1. free-standing ZrO2 slab (parent phase: monoclinic P21/c, orientation: (-111), cation layers: 6), clean slab: r²SCAN+rVV10 (remark: the same calculation in HSE06 missed its lab check; the k-mesh can miss a band edge) average bulk-referenced IP of the two surfaces 7.17 eV
2. a free-standing (001) film of 6 cation layers cut from β (C2/m) Ga2O3, indexed on a 12.2 × 3.0 × 5.8 Å cell, 2×1 cell, with 2 NH3 taken up on each face per 37 Å² cell: r²SCAN+rVV10 (remark: not checked against measurements; sensitive to the arrangement of H; the k-mesh can miss a band edge) ionization energy (IE) on the side with the higher vacuum energy 6.11 eV, IP (surface with the lower vacuum level) 5.68 eV, electron affinity (EA) at the higher-vacuum-level face 3.27 eV, lower-vacuum-level-side electron affinity 2.84 eV, calculated energy band gap (counting any surface states) 2.8 eV
3. a free-standing (011) film of 8 cation layers cut from polar orthorhombic (Pca21) Hf0.5Zr0.5O2, polar axis c, Hf and Zr in alternate planes, with 2 H2O taken up on each face and 1 × (H⁺ taken off on the positive face and H⁺ added on the negative face) per 37 Å² cell: r²SCAN+rVV10 (remark: the same calculation in HSE06 missed its lab check; sensitive to the arrangement of H; the k-mesh can miss a band edge) depth of the bulk valence band maximum below the vacuum level of the positive polar face 7.46 eV, bulk-referenced IP on the negative side of the polarization 6.10 eV
4. free-standing HfO2 slab (parent phase: monoclinic P21/c, orientation: (001), cation layers: 6), +3% in-plane biaxial strain, unpassivated: one-shot HSE06 on r²SCAN+rVV10 orbitals and geometries (remark: not checked against measurements; the k-mesh can miss a band edge) ionization energy averaged over both surfaces 7.96 eV, electron affinity χ (two-surface average) 2.37 eV, calculated energy band gap (counting any surface states) 5.6 eV
5. freestanding (100)-oriented rutile TiO2 (P42/mnm) film 6 cation layers thick, 2×2 cell, with 3 × (O replaced by 2 F) on each face per 54 Å² cell: one-shot HSE06 on r²SCAN+rVV10 orbitals and geometries (remark: this method missed its lab check; the k-mesh can miss a band edge) average bulk-referenced IP of the two surfaces 9.14 eV
6. c-CeO2(111) (fluorite, Fm-3m, free-standing slab, 5 cation layers), double-sided NH3 adsorption, 1 per side per 51 Å² cell: one-shot HSE06 on r²SCAN+rVV10 orbitals and geometries (remark: this method missed its lab check; sensitive to the arrangement of H; the k-mesh can miss a band edge) average bulk-referenced IP of the two surfaces 5.99 eV